{"compound": "NiNpF6", "space_group": "Fm-3m", "method": "r²SCAN+U", "calculated least direct gap [eV]": 2.88, "calculated band gap with spin-orbit coupling [eV]": 2.71}
{"compound": "GaF2", "space_group": "C2/c", "method": "r2SCAN meta-GGA", "calculated least direct gap [eV]": 3.04}
{"compound": "CdCs3Cl5", "space_group": "I4/mcm", "method": "HSE06 hybrid DFT", "calculated least direct gap [eV]": 4.98, "calculated band gap with spin-orbit coupling [eV]": 4.95}
{"compound": "CuTlLiF6", "space_group": "P-31c", "method": "HSE06 hybrid DFT", "calculated least direct gap [eV]": 3.24, "calculated band gap with spin-orbit coupling [eV]": 3.24}
{"compound": "CaAu2S4O16", "space_group": "C2/m", "method": "HSE06 hybrid DFT", "calculated least direct gap [eV]": 3.65, "calculated band gap with spin-orbit coupling [eV]": 3.70, "calculated least direct gap with spin-orbit coupling [eV]": 3.73}
{"compound": "ZnCsP3O9", "space_group": "R3", "method": "r2SCAN meta-GGA", "calculated least direct gap [eV]": 5.90}
{"compound": "FeY7I12", "space_group": "R-3", "method": "HSE06 hybrid DFT", "calculated least direct gap [eV]": 0.60, "calculated band gap with spin-orbit coupling [eV]": 0.44}
{"compound": "Sr2YPtO6", "space_group": "P21/c", "method": "HSE06 hybrid DFT", "calculated least direct gap [eV]": 0.98}
{"compound": "Pa6NCl15", "space_group": "Im-3m", "method": "r²SCAN+rVV10", "calculated least direct gap [eV]": 0.54, "calculated band gap with spin-orbit coupling [eV]": 0.32}
{"compound": "NpMnRbBr6", "space_group": "P-31c", "method": "HSE06 hybrid DFT", "calculated least direct gap [eV]": 3.83}
{"compound": "Sn2Sb2Se5", "space_group": "P-3m1", "method": "HSE06 hybrid DFT", "calculated least direct gap [eV]": 0.38, "calculated band gap with spin-orbit coupling [eV]": 0.31, "calculated least direct gap with spin-orbit coupling [eV]": 0.31}
{"compound": "fergusonite LuNbO4", "space_group": "C2/c", "method": "GW (G₀W₀@r²SCAN)", "calculated least direct gap [eV]": 5.81, "quasiparticle weight at valence top": 0.77, "quasiparticle weight at conduction bottom": 0.80, "calculated band gap with spin-orbit coupling [eV]": 5.69, "calculated least direct gap with spin-orbit coupling [eV]": 5.78}